Compound & Space group & System & Method & Remark & Result \\
\hline
(110) Nb5Cr4Fe surface & P4/mmm, no. 123 & 4.3 Å film & DFT-PBEsol & - & magnetic moment 0.56 μB per atom \\
Mg2Sc3Cu & P4/mmm, no. 123 & - & DFT (LDA) & doubtful: it includes the strain energy of another functional's geometry & formation energy from the elements -0.10 eV/atom \\
(001) ZrCuGe surface & Pnma, no. 62 & 11.0 Å film & DFT-HSE06 & doubtful: it includes the strain energy of another functional's geometry & γ_surf 2.19 J/m² \\
InFeGa & Cmcm, no. 63 & - & PBEsol+DMFT & - & maximum long-time d-shell magnetic moment in the paramagnetic phase 0.644 Bohr magnetons; max. d-shell μ_inst 1.818 Bohr magnetons; quasi-particle mass in units of the bare band mass 1.658 \\
TiRu2Ge & - & (110) slab, about 8 Å thick, with Si for the outermost Ge & DFT-PBEsol & - & vacuum work function 4.49 eV \\
Te2As2S & P-1, no. 2 & two-dimensional structure, 1 layer & DFT (LDA) & doubtful: it includes the strain energy of another functional's geometry & formation energy from the elements 0.06 eV/atom \\
Mg8La & I4/mmm & (110) surface, 13.6 Å film & HSEsol & - & D(E) averaged from about 0.2 eV below to about 0.2 eV above E_F 0.523 states/eV per atom \\
Ti4SiGeW2C8 & Cm, no. 8 & - & DFT-HSE06 & - & D(E) averaged from about 0.4 eV below to about 0.4 eV above E_F 0.241 states/eV per atom \\
(010) La2AlSi surface & Pmc21, no. 26 & 12.1 Å film & DFT-HSE06 & doubtful: it includes the strain energy of another functional's geometry & γ_surf 1.15 J/m² \\
(10-10) Sr2PtSn6 surface & P-3m1, no. 164 & 11.6 Å film & r²SCAN+SOC & doubtful & D(E) averaged from about 0.2 eV below to about 0.2 eV above E_F 0.377 states/eV per atom \\
TiW7 & Im-3m, no. 229 & Hf(Ti), 1 in 4 & DFT-r2SCAN & - & D(E) averaged from about 0.4 eV below to about 0.4 eV above E_F 0.427 states/eV per atom \\
La9AlSn2 & P4/mmm, no. 123 & Al(Sn)⁰, 24-atom cell & DFT-r2SCAN & - & mean radial shift ⟨Δr⟩ of the defect's first neighbours (negative if inward) -0.019 Å; maximum host-atom displacement Δr_max 0.030 Å \\